{"formula": "Ca2AgSi3", "sg": "Fmmm", "case": "Pd substituting for Ag, 1 in 4", "xc": "DFT (r2SCAN)", "cell parameter a [Å]": 8.276, "b-axis length [Å]": 8.602, "cell parameter along the c axis [Å]": 14.34, "mean dopant-site bond length (CN = 3) [Å]": 2.389, "atomic volume change ΔΩ/Ω0 [%]": -0.947}
{"formula": "U2N2Te", "sg": "#139", "xc": "DFT (LDA)", "mean density of states in a window of roughly ±0.2 eV centred on EF [states/eV per atom]": 1.665, "near-EF spin polarization [%]": 91.39, "highest spin moment of any atom [Bohr magnetons]": 1.430}
{"formula": "Hf3ZrBi2P2", "sg": "#156", "case": "(11-20)-oriented surface, 7.6 Å film", "xc": "DFT (r2SCAN)", "average distance from each atom to its closest neighbor [Å]": 2.613, "z_max − z_min of the slab's atomic positions [Å]": 6.501, "minimum interatomic distance [Å]": 2.472}
{"formula": "Sr6LiMgIn4", "sg": "#12", "xc": "MACE-MPA-0 (machine-learned potential)", "Hill-averaged shear modulus GH [GPa]": 16.86, "Young's modulus E in the Hill approximation [GPa]": 40.99, "highest phonon frequency at q = 0 for the cell used in the calculation [cm^-1]": 217.9, "E_mix (ref. Sr3MgIn2 and Sr3LiIn2, both Cmmm) [meV per atom]": -0.440, "Hill-averaged Poisson ratio": 0.216, "isotropic aggregate VP [km/s]": 3.391}
{"formula": "Mo2V2S5Te3", "sg": "#8", "xc": "r²SCAN+D3(BJ)-ATM", "mean density of states in a window of roughly ±0.4 eV centred on EF [states/eV per atom]": 0.486}
{"formula": "CrSn2", "sg": "#70", "xc": "TASK", "remark": "not the ground state", "net magnetization [μ_B/atom]": 1.25}
{"formula": "ScInSi2O7", "sg": "#74", "xc": "SevenNet-0 (machine-learned potential)", "remark": "doubtful: the cell and its end members may not have kept one structure", "E_mix (ref. In2Si2O7 and Sc2Si2O7, both Fd-3m) [meV per atom]": 6.837}
{"formula": "TiMoGe2Si2", "sg": "F222", "xc": "DFT (r2SCAN)", "volume [Å³/atom]": 14.6}
{"formula": "Ag4SiGeS6", "sg": "#8", "xc": "LMBJ", "me* [mₑ]": 0.37}
{"formula": "CsRbPtBi2", "sg": "#63", "xc": "PET-OMat-S (machine-learned potential)", "ΔEf [eV per atom]": -0.33}
{"formula": "SrAg2InGa", "sg": "Imm2", "case": "(010) surface, 4.5 Å film", "xc": "hybrid DFT (HSE06)", "E_vac − EF [eV]": 3.53}
{"formula": "Pb3SeTe2", "sg": "P4/nmm", "case": "(100) surface, 11.3 Å film", "xc": "hybrid DFT (HSE06)", "average distance from each atom to its closest neighbor [Å]": 2.962, "z_max − z_min of the slab's atomic positions [Å]": 9.290, "minimum interatomic distance [Å]": 2.738}